DFT results

Within HISS, HfTa in Fd-3m (at the lattice parameters of HfW) is found to have a mean density of states in a window of roughly ±0.2 eV centred on EF of 1.121 states/eV per atom and a ⟨vF⟩ of 4.740 10⁵ m/s. Within AM05, PdNi2Ga in P4/mmm ((110) plane strained biaxially by +1.6%) is found to have a mean density of states in a window of roughly ±0.2 eV centred on EF of 0.971 states/eV per atom, a ⟨vF⟩ of 2.447 10⁵ m/s, a spin polarization near EF of -42.38 %, a largest on-site spin moment of 0.337 μB, a strain energy of 6.080 meV per atom and a mean biaxial stress (tension positive) of 5.261 GPa. Within SG4, Ti6CuTe2 in P-62m (remark: doubtful: the average over energy may be far from the value at the Fermi level itself, and can even change the other way) is found to have a mean density of states in a window of roughly ±0.2 eV centred on EF of 0.701 states/eV per atom. InAu2Bi in Pm (external pressure of 4 GPa) was studied in LDA, where its mean density of states in a window of roughly ±0.2 eV centred on EF equals 0.381 states/eV per atom and its ⟨vF⟩ equals 9.633 10⁵ m/s. Within optB88-vdW, rock-salt HfN (uniaxially strained by +0.8% along [111]) is found to have a mean density of states in a window of roughly ±0.2 eV centred on EF of 0.309 states/eV per atom, a ⟨vF⟩ of 10.60 10⁵ m/s, a strain energy of 0.704 meV per atom and an axial stress under uniaxial loading (tensile positive) of 2.452 GPa. Hf3RuN4 in Cmmm was studied in PBEsol, where its mean density of states in a window of roughly ±0.2 eV centred on EF equals 0.454 states/eV per atom. Within SCAN, LaScPS in R3m is found to have a mean density of states in a window of roughly ±0.2 eV centred on EF of 0.357 states/eV per atom and a ⟨vF⟩ of 6.344 10⁵ m/s. Within MS0, CaGa2Si2 in P63/mmc (remark: doubtful) is found to have a mean density of states in a window of roughly ±0.2 eV centred on EF of 0.341 states/eV per atom. Within LDA, HfIrRh2 in P4/mmm (remark: doubtful: the average over energy may be far from the value at the Fermi level itself, and can even change the other way) is found to have a mean density of states in a window of roughly ±0.2 eV centred on EF of 0.874 states/eV per atom. Within r2SCAN-L, TiMoIr3Co3 in P-4m2 is found to have a mean density of states in a window of roughly ±0.2 eV centred on EF of 0.634 states/eV per atom. Within rev-vdW-DF2, Hf2Mo in Cmcm (on the lattice of Ta2Mo) is found to have a mean density of states in a window of roughly ±0.2 eV centred on EF of 1.116 states/eV per atom. Within SCAN+rVV10, D022 NbAl3 ((110) plane strained biaxially by -0.8%) is found to have a mean density of states in a window of roughly ±0.2 eV centred on EF of 0.141 states/eV per atom, a strain energy of 2.273 meV per atom and a mean biaxial stress (tension positive) of -2.830 GPa. Si2GeSn in Cm was studied in LDA, where its mean density of states in a window of roughly ±0.2 eV centred on EF equals 0.338 states/eV per atom and its ⟨vF⟩ equals 9.115 10⁵ m/s. Within HSE06, TaNi5 in P-62m (at the lattice parameters of VNi5) is found to have a mean density of states in a window of roughly ±0.2 eV centred on EF of 0.512 states/eV per atom. Ba2GaSi in Amm2 was studied in vdW-DF2, where its mean density of states in a window of roughly ±0.2 eV centred on EF equals 0.814 states/eV per atom and its ⟨vF⟩ equals 2.048 10⁵ m/s. SrLa in P-3m1 (at the lattice parameters of CaLa) was studied in r2SCAN-L, where its mean density of states in a window of roughly ±0.2 eV centred on EF equals 1.333 states/eV per atom.